Simulation summary

[MACE-MPA-0+D3(BJ) (machine-learned potential)] VNbO5 (C2/m): highest Gamma-point phonon wavenumber of the calculated cell = 956.3 cm^-1
[DFT-PBE] ordered Ga0.375Al0.625P0.5Sb0.5 (R3m), neutral Ga monovacancy (VGa) (site 2 of 3), 48-atom cell, from the pure elements: formation energy E_f = 1.63 eV